First-principles data

| Formula | Space group | System | Functional | Remark | Result |
|---|---|---|---|---|---|
| RuPtO<sub>4</sub> | Cmmm | +1.5% uniaxial strain along [010] | GGA-PBE | - | calculated band gap 0.00 eV |
| TiSi<sub>2</sub>O<sub>6</sub> | C2 | +0.5% biaxial strain in the (100) plane | r²SCAN | doubtful | average electron effective mass 5.93 mₑ |
| Ca<sub>3</sub>Cu<sub>2</sub>O<sub>4</sub>Cl<sub>2</sub> | I4/mmm | -1% biaxial strain in the (001) plane | GGA-PBEsol | doubtful | density of states within about 0.4 eV of the Fermi energy 0.142 states/eV per atom |
| Ag<sub>3</sub>CoF<sub>6</sub> | R-3 | - | PBE+U | - | lattice constant a 9.836 Å; lattice parameter c 11.29 Å |